DD-r2SCANH predicts that Be$_4$B$_6$O$_{12}$S [P6$_3$mc] has a computed electronic band gap of 9.1 eV. HSEsol gives Ca3LaSb3 [P213] a static dielectric constant κ of 23. r²SCAN gives HfV$_4$O$_{12}$ (010) [Pbcn] (remark: perhaps lowered by a distortion) a surface energy per unit area of 0.5 J m-2. r²SCAN predicts that γ-molybdenum monocarbide (10$\bar{1}$0) [P$\bar{6}$m2] has a surface energy per unit area of 3.1 J m-2. r2SCAN+rVV10 predicts that BeAlAsPo [R3m] has a volume per atom of 24 Å³/atom. r2SCAN+U gives MoO(OH) [Pmn2$_1$] a volume per atom of 9 Å³/atom. r²SCAN predicts that Ge$_2$N$_3$H [P6$_3$/m] has a formation energy from the elements of -0.2 eV per atom. r2SCAN+U predicts that KFeO2 [Pbca] has a ρ of 3.37 g/cm³ and a formation energy with respect to competing phases of -57 meV per atom. GGA-PBEsol gives ReB [P$\bar{6}$m2] a formation energy from the elements of -0.3 eV per atom. r²SCAN predicts that NdCr(BO3)2 [R-3] has a ρ of 4.84 g/cm³ and a formation energy with respect to competing phases of 25 meV per atom. r2SCAN+rVV10 gives Ba$_3$Pt [P$\bar{3}$m1] a maximum local moment m$_{max}$ of 0.06 Bohr magnetons, a volume magnetization μ$_{0M}$ of 0.00 T and a magnitude of the spin polarization at the Fermi level of 30 %. r²SCAN gives Ta$_{13}$Nb$_2$ [P4$_2$/mnm] a G-modulus of 62 GPa and a Young modulus of 168 GPa. r²SCAN predicts that Fe3Ni2Pd6Si2 [I-43m] has a volume per atom of 13 Å³/atom. r2SCAN+U gives CsV3O8 [P21/m] (temperature: 300) a lattice thermal conductivity along the most conductive direction at room temperature (BTE, r2SCAN+U) of 2.10 W/(m·K), an average lattice thermal conductivity of the isotopically pure crystal at room temperature (BTE, r2SCAN+U) of 1.62 W/(m·K), a four-phonon contribution to the total scattering rate of heat-carrying phonons at room temperature (BTE, r2SCAN+U) of 8.6 %, a MFP above which phonons contribute half of κ$_L$ at room temperature from the Boltzmann transport equation with r²SCAN+U of 6.8 nm, a lattice thermal conductivity along the a axis at room temperature from the Boltzmann transport equation with r2SCAN+U of 2.09 W/(m·K) and a κ$_{lat}$,b (300 K, BTE, r²SCAN+U) of 1.93 W/(m·K). r2SCAN+rVV10 gives CaCuOI$_2$ [C2/m] (ISPIN = 1) a formation energy from the elements of -1.2 eV per atom. HSE gives HgP2 [P63/mmc] a computed direct band gap of 0.58 eV.